First-principles data

formula; method; closest C(ads)–Ru(surf) contact [Å]; longest carbon-hydrogen bond length in the adsorbate [Å]; max. C-C bond length (adsorbate) [Å]
CH2CCH(ads) on Ru(0001); rev-vdW-DF2; 2.14; 1.10; 1.43